DFT results

At the r²SCAN level, Tb3FeB7 [Cmcm] shows an elastic constant C44 of 153 GPa, an elastic constant C55 of 160 GPa and an elastic constant C66 of 156 GPa.
According to r²SCAN, orthorhombic LiIrB [Fddd] has an elastic constant C11 of 236 GPa, an elastic constant C12 of 151 GPa, an elastic constant C13 of 140 GPa, an elastic constant C22 of 261 GPa, an elastic constant C23 of 93.4 GPa and an elastic constant C33 of 297 GPa.
According to r²SCAN, rhombohedral ordered Hf0.25Zr0.75Co2 [R3m] has an elastic constant C11 of 286 GPa, an elastic constant C12 of 117 GPa, an elastic constant C13 of 108 GPa, an elastic constant C33 of 294 GPa, an elastic constant C44 of 73.8 GPa and an elastic constant C14 of -13.2 GPa.
According to r2SCAN+U, triclinic Co3(P2O7)2 [P-1] has an elastic constant C44 of 32.8 GPa, an elastic constant C55 of 43.9 GPa, an elastic constant C66 of 44.7 GPa, an elastic constant C14 of -16.3 GPa, an elastic constant C15 of -24.6 GPa and an elastic constant C16 of -40.3 GPa.
According to r2SCAN+rVV10, tetragonal KTlBr2 [P4/mmm] has an elastic constant C11 of 30.4 GPa, an elastic constant C12 of 23.6 GPa, an elastic constant C13 of 5.4 GPa, an elastic constant C33 of 49.3 GPa, an elastic constant C44 of 3.2 GPa and an elastic constant C66 of 21.5 GPa.
According to r²SCAN, tetragonal Zr6CoZn [I4/mmm] has an elastic constant C11 of 147 GPa, an elastic constant C12 of 75.1 GPa, an elastic constant C13 of 87.3 GPa, an elastic constant C33 of 131 GPa, an elastic constant C44 of 64.4 GPa and an elastic constant C66 of 51.2 GPa.
At the r²SCAN level, tetragonal Ca2RuIr3Si4 [P-4m2] shows an elastic constant C11 of 234 GPa, an elastic constant C12 of 121 GPa, an elastic constant C13 of 129 GPa, an elastic constant C33 of 215 GPa, an elastic constant C44 of 49.3 GPa and an elastic constant C66 of 70.6 GPa.
At the r2SCAN+rVV10 level, La8IrAs3Te4 [R-3m] shows an elastic constant C11 of 102 GPa, an elastic constant C12 of 35.9 GPa, an elastic constant C13 of 44.2 GPa, an elastic constant C33 of 93.1 GPa, an elastic constant C44 of 44.7 GPa and an elastic constant C14 of -16.1 GPa.
According to r2SCAN+rVV10, bayerite (Al(OH)3) has an elastic constant C11 of 98.9 GPa, an elastic constant C12 of 8.6 GPa, an elastic constant C13 of 31.1 GPa, an elastic constant C22 of 181 GPa, an elastic constant C23 of 49.3 GPa and an elastic constant C33 of 146 GPa.
At the r²SCAN level, Ta4SnGeC2 [P-6m2] shows an elastic constant C11 of 288 GPa, an elastic constant C12 of 113 GPa, an elastic constant C13 of 177 GPa, an elastic constant C33 of 313 GPa and an elastic constant C44 of 139 GPa.
According to r²SCAN, Nd2US5 [Pnma] has an elastic constant C11 of 112 GPa, an elastic constant C12 of 54.9 GPa, an elastic constant C13 of 47.0 GPa, an elastic constant C22 of 153 GPa, an elastic constant C23 of 50.8 GPa and an elastic constant C33 of 130 GPa.
According to r²SCAN, beta-PtO2 has an elastic constant C44 of 113 GPa, an elastic constant C55 of 75.7 GPa and an elastic constant C66 of 203 GPa.
At the r2SCAN+rVV10 level, SnGeTe2 [R-3m] shows an elastic constant C11 of 98.7 GPa, an elastic constant C12 of 16.6 GPa, an elastic constant C13 of 34.5 GPa, an elastic constant C33 of 82.2 GPa, an elastic constant C44 of 58.4 GPa and an elastic constant C14 of 24.5 GPa.
At the r2SCAN+rVV10 level, monoclinic C6H4AgNO2 [P21/c] shows an elastic constant C44 of 3.6 GPa, an elastic constant C55 of 15.4 GPa, an elastic constant C66 of 4.3 GPa, an elastic constant C15 of 6.8 GPa, an elastic constant C25 of -0.1 GPa and an elastic constant C35 of 7.9 GPa.
At the r²SCAN level, monoclinic Ba2PdTeO6 [C2/m] shows an elastic constant C46 of -16.4 GPa.
At the r2SCAN+rVV10 level, triclinic C9H10Br2O [P-1] shows an elastic constant C11 of 19.1 GPa, an elastic constant C12 of 10.6 GPa, an elastic constant C13 of 5.4 GPa, an elastic constant C22 of 29.3 GPa, an elastic constant C23 of 9.4 GPa and an elastic constant C33 of 25.3 GPa.